Simulation summary

## w-Al0.67Sc0.33N with 8.33% P on the anion sublattice, stress-free, one quasi-random Al32Sc16P4N44 cell
DFT (r2SCAN) results
basal-plane static dielectric constant at fixed strain: 10.46
κ_33 (static, fixed strain): 14.00

## amorphous ZrO2 on amorphous Al2O3, O atom (bonded to 2 Al at 1.82 to 1.84 Å and 1 Zr at 2.12 Å; 0.6 Å into the amorphous ZrO2 from the interface) in a stack
r²SCAN ΔSCF on HSE06 geometries results
remark: atoms' shifts narrowly missed their lab check; one small model of the interface
O 1s binding energy shift relative to the average inside the amorphous ZrO2: 0.31 eV

## Al7BN8 (Cm, no. 8), silicon-on-aluminum substitution (Si(Al)), an ordered alloy, on the 4b site with 4 N neighbours at a mean 1.88 Å
DFT (r2SCAN) results
remark: this charge state isn't settled
r_min(Si–N), charge state q = -1: 1.74 Å
off-center displacement of Si (charge state -1): 0.04 Å

## Σ3 (110)/(114)[1-10] asymmetric tilt grain boundary in rock-salt TiC
r²SCAN + Landauer transport results
remark: this method missed its lab check on pure metals' clean boundaries; may depend on the cell's size
AR: 16.6 fΩ m²
electron reflection coefficient R (mean), (110) side incidence: 84.2 %
electron reflection coefficient R (mean), (114) side incidence: 84.0 %
G/A (Landauer): 0.05060 ×10¹⁵ S/m²

## 4H-silicon carbide, vacant Si lattice site, 4H polytype, quasi-cubic (k) Si site, charge +2, no free-carrier scattering, 1e20 defects/cm³, averaged over directions
PBEsol (partly with r²SCAN force constants) + T-matrix and Boltzmann transport results
remark: the same calculation in r2SCAN missed its lab check on dopants that give free carriers; the defect's scattering is probably a little low; the change in the bonds probably reaches beyond the atoms calculated; rough, as its electronic state depends on the k-points; a lower structure may have been missed; this charge state may not be the stable one; sensitive to a small gap between the defect's levels
lattice contribution to thermal conductivity at room temperature including boundary scattering with L_b = 20 nm: 20.1 W m-1 K-1
lattice contribution to thermal conductivity at room temperature including boundary scattering with L_b = 100 nm: 36.5 W m-1 K-1
lattice contribution to thermal conductivity at room temperature including boundary scattering with L_b = 1000 nm: 61.0 W m-1 K-1

## hydrogen-passivated Si(100)-2×1 surface with one hydrogen atom on each dimer atom, etch step (*Si)2(*SiH)SiF + HF(g) → (*Si)2SiF2 + *SiH2 (HF breaking the Si-Si dimer bond; biaxially strained by +2%), 1.23 nm² cell
r²SCAN+rVV10 results
remark: its k-points omit Γ, so the gap may be too wide
highest occupied orbital energy of the initial slab on the absolute vacuum scale: -5.61 eV
position of the slab's lowest empty level prior to reaction, with the vacuum level set to zero: -4.00 eV

## CH3C(a) → CH2C(a) + H(a) on the Si-terminated (111) face of TiSi2, Strukturbericht C54
r²SCAN+rVV10//rev-vdW-DF2 results
remark: not checked against measurements
reaction energy E_rxn, non-interacting separate adsorbates: 0.23 eV

## surface reaction Al(CH3CH(CH3)O)(ads) → Al(ads) + CH3CH(CH3)O(ads) on Al3Ti(110) with Al termination
RPBE//rev-vdW-DF2 results
E_a from the adsorbed reactant: 0.76 eV

## amorphous mixed oxide of indium, gallium and zinc in the atomic proportions 10:1:1, Ga atom (bonded to 4 O; 3.25 Å from the defect) at interstitial H (charge +1; as a hydroxyl; nearest metals In at 2.5 Å, In at 2.6 Å, Zn at 2.8 Å, In at 3.1 Å and Ga at 3.3 Å)
DFT (r2SCAN) results
remark: such values missed their lab check; a learned potential made the glass
⁷¹Ga quadrupolar coupling constant C_Q: 15.0 MHz
electric-field-gradient (EFG) asymmetry η: 0.81

## bare NiSi(010), in the setting Pnma, whose b is the shortest axis, Ti atom (bonded to 4 Cl, and to Si of the surface) of intact adsorbed TiCl4, coverage 0.89 per nm²
r²SCAN+rVV10 results
remark: the thin slab distorts; the surface is metastable, as it has a lower form; may be in another magnetic state; at best metastable, as a reacted form is lower
smallest bonded Ti–Cl distance: 2.20 Å
Ti-Cl bond length (max): 2.54 Å
length of the Ti-Si bond to the substrate: 2.58 Å
height h above the top non-H atom of the adsorbate-free slab: 2.1 Å

## cubic BAs (F-43m), Cu on B's site
hybrid DFT (HSE06) results
remark: this method missed its lab check on levels
no-phonon line energy for electron trapping by the defect in charge state -1: 0.62 eV
lattice reorganization energy λ (e⁻ capture, initial q = -1): 0.18 eV
average phonon energy ⟨ħω⟩ for electron trapping at a defect of charge -1: 60 meV
lower-bound Huang-Rhys factor for capture of an electron by the defect with charge -1: 3.0
configuration-coordinate crossing-point barrier for electron capture by the -1 charge state: 0.28 eV
photoluminescence peak energy for radiative recombination of a conduction-band electron with the defect in charge state -1: 0.44 eV

## Si dangling bond (backed by two N and one O) with added OH near the interface of Si4O5N2 on Si(001), 1.9 Å into the amorphous Si4O5N2 from interface 1
HISS results
remark: one site in one model; the site was built around H, so may be tight; a lower structure may be missing; not checked against measurements
passivation reaction energy (negative if exothermic) exchanging atoms with O2 molecules and H2 molecules (Fermi level at mid-gap of Si): -4.92 eV
H2O passivation energy E_pass with 1/2 H2 evolved (E_F = E_v + E_g/2 of Si, exothermic if negative): -2.16 eV

## clean tungsten (110) surface, HCOOH adsorbed, 1.13 nm² cell
optB88-vdW//r²SCAN+rVV10 results
remark: not checked against measurements
adsorption energy for molecular (undissociated) adsorption, negative if favorable: -1.78 eV

## clean (-111) face of HfO2 in the monoclinic phase, C atom (in C4F5; bonded to 2 F and C) of reacted hexafluorobutadiene (split into C4F5 (on Hf and O) and F (on Hf)), coverage 0.76 per nm²
HSE06 ΔSCF on r²SCAN+rVV10 geometries results
remark: not checked against measurements; other products may be lower; less sure, as electrons probably drifted into a level that the hole pulls down
BE(C 1s) − BE(C 1s, C bonded to 2 F and C in C4F6 gas): -0.44 eV

## gaseous TaHCl⁻, anion of: chlorohydridotantalum
ωB97M-V//ωB97X-D3(BJ) results
remark: a ground state's spin is unsure
spin multiplicity of the ground state: 3

## surface reaction Si(CH3)3(OC(CF3)(CHC(CF3)(O)))(ads) → Si(CH3)2(OC(CF3)(CHC(CF3)(O)))(ads) + CH3(ads) on Ru(0001)
RPBE//rev-vdW-DF2 results
remark: the reactant is unbound in this method, so this means little
E_a from the adsorbed reactant: 1.07 eV